Calculated properties

## 2H-tungsten disulfide (P6_3/mmc, #194), V_{W}-Ta_{W} complex, 2H polytype, at the measured lattice, charge -1, atom: W with 6 S at 2.40 to 2.41 Å, 3.2 Å from the defect
r2SCAN ΔSCF results
remark: such values missed their lab check, which had only other elements
core-level W 4f binding-energy shift (relative to the perfect crystal): -0.45 eV
initial-state part of the W 4f shift (relative to the perfect crystal): -0.43 eV
final-state (screening) part of the W 4f shift (relative to the perfect crystal): -0.02 eV